Simulation summary

formula, space group, case, method, remark, result
Mg2SiGeN4, Pc, -, DFT (LDA), -, direction-averaged hole mass mh (harmonic mean) 1.512 m_e
VTa3Nb2C3, "P3m1, No. 156", -, DFT-PBEsol, doubtful, "near-Fermi-level density of states (DOS, window half-width ≈ 0.2 eV) 0.344 states/eV per atom"
NbW2Ir3, "P4/mmm, No. 123", -, DFT-r2SCAN, -, "near-Fermi-level density of states (DOS, window half-width ≈ 0.2 eV) 0.560 states/eV per atom; direction-averaged ωp 7.201 eV; free-carrier plasma energy in the ab plane 7.788 eV; product of resistivity and electron mean free path, averaged over directions 7.448 10⁻¹⁶ Ω m²; resistivity–mean free path product in the basal plane 6.236 10⁻¹⁶ Ω m²"
Li2AlIrO4, P2/m, -1% biaxial strain in the (100) plane, DSH, -, theoretical VBM–CBM gap 4.82 eV
indium antimonate, "F-43m, No. 216", -, rSCAN, -, cell volume per atom 29.3 Å³ per atom
CaTi2Ga4, "I4/mmm, No. 139", -, DFT-r2SCAN, -, theoretical VBM–CBM gap 0.00 eV
Hf2Ge, "I4/mcm, No. 140", -, DFT-PBEsol, -, "near-Fermi-level density of states (DOS, window half-width ≈ 0.2 eV) 0.407 states/eV per atom; direction-averaged ωp 3.841 eV; free-carrier plasma energy in the ab plane 2.919 eV; Drude plasma energy ħω_p along the c axis 5.216 eV; product of resistivity and electron mean free path, averaged over directions 17.35 10⁻¹⁶ Ω m²; resistivity–mean free path product in the basal plane 27.33 10⁻¹⁶ Ω m²"
HfSiC2, "Pmn21, No. 31", -, HSEsol, -, theoretical VBM–CBM gap 0.00 eV
Hg6Se4TeS, "Cm, No. 8", -, PBEsol+D3(BJ), doubtful: it includes the strain energy of another functional's geometry, formation energy per atom -0.15 eV/atom
MgCdSn2O6, Pm, -, DFT-HSE06, -, theoretical VBM–CBM gap 2.95 eV
B5N2Sb2As, "Cm, No. 8", -, DFT-r2SCAN, -, average distance from Sb to its 4 nearest neighbors 2.212 Å
WNi3Pt, "Cm, No. 8", -, PET-OMat-S (machine-learned potential), -, "GH 92.41 GPa; polycrystalline Young's modulus (Hill) 245.1 GPa; largest normal-mode wavenumber at the simulation cell's Brillouin-zone center 238.4 cm-1; energy of mixing ΔE_mix (reference states: WNi4 and WPt4, both in space group I4/m) -30.94 meV/atom; Poisson's ratio (Hill) 0.326; longitudinal wave velocity of the polycrystalline aggregate 4.969 km/s"
Rb2MnCl4, I4/mmm, -, DFT-r2SCAN, -, total magnetic moment per atom 0.00 μ_B/atom
ordered Cd0.75Hg0.25TlCl, "I-42m, No. 121", -, DFT (LDA), -, theoretical VBM–CBM gap 0.00 eV
MnPd7, "Fm-3m, No. 225", with the lattice vectors of MnFe7, DFT-HSE06, -, theoretical VBM–CBM gap 0.00 eV
CsAgSiF6, "P312, No. 149", -, PET-MAD-S 1.6 (machine-learned potential), without LO-TO splitting, highest phonon wavenumber at q = 0 (without LO–TO splitting) 694 cm-1
KMgN3O6, "R3, No. 146", -, PBE0, -, theoretical VBM–CBM gap 5.37 eV
Mg2Mn2Ti, "I4/mmm, No. 139", -, DFT-r2SCAN, doubtful, total magnetic moment per atom 1.11 μ_B/atom
Y6InSnC2, Fm-3m, -, DFT-r2SCAN, -, "near-Fermi-level density of states (DOS, window half-width ≈ 0.2 eV) 0.295 states/eV per atom"
RuPdNi2, "P4/mmm, No. 123", -, HISS, "doubtful: a missing or small moment may come from starting with too little spin, or none", lowest q = 0 optical phonon frequency ν_opt (minus sign if imaginary) 153.7 cm-1
KLi2AsBr6, "R-3, No. 148", -, DFT-r2SCAN, -, direction-averaged hole mass mh (harmonic mean) 2.578 m_e
ordered Sr3Al2As0.5P3.5, "P1, No. 1", -, HISS, doubtful: it includes the strain energy of another functional's geometry, "energy of mixing ΔE_mix (reference states: Sr3Al2P4 and Sr3Al2As4, both in space group C2/c) -3.164 meV/atom"
LiNaZnS2, "C2/c, No. 15", -, DFT-HSE06, -, cell volume per atom 22.0 Å³ per atom
ordered GaAs0.25Sb0.75, "Pmm2, No. 25", -, DFT-HSE06, -, formation energy per atom -0.29 eV/atom
Ga3BP4, "P-4m2, No. 115", +1.5% (001) biaxial strain, GFN1-xTB (tight binding), -, energy relative to the unstrained structure 3.549 meV/atom; average in-plane stress (σxx + σyy)/2 (tensile > 0) 1.867 GPa
SnSi4C, Imm2, -, r2SCAN+SOC, -, cell volume per atom 18.5 Å³ per atom
RuCuZn2, "P4/mmm, No. 123", -, DFT-PBEsol, -, electrical resistivity at 300 K 7.6 uOhm cm
In3PAsSb, "P3m1, No. 156", -, DFT-PBEsol, -, cell volume per atom 29.3 Å³ per atom
BaSnSeO6, P312, -, r2SCANh, -, theoretical direct band gap 3.966 eV
LaRuP, "P4/nmm, No. 129", -, GAM, -, cell volume per atom 22.0 Å³ per atom
Nb6CN5, "Amm2, No. 38", -, PET-MAD-S 1.6 (machine-learned potential), -, formation energy per atom -1.13 eV/atom
NiPt2Te6, R-3, -, PET-OMAD-S (machine-learned potential), -, vt (polycrystal) 1.776 km/s; Debye temperature (elastic) 206.4 K